Computed values

- InCrZrS3 [Cmcm, no. 63]: r²SCAN first-neighbor distance r(Cr–S) 2.39 Å, first-neighbor distance r(Zr–S) 2.57 Å, first-neighbor distance r(In–Cr) 3.01 Å
- HgSe2·2NH3 [P-1, no. 2]: r2SCAN+rVV10 first-neighbor distance r(N–H) 1.02 Å, Se–Se nearest-neighbor distance 2.38 Å, first-neighbor distance r(Hg–Se) 2.50 Å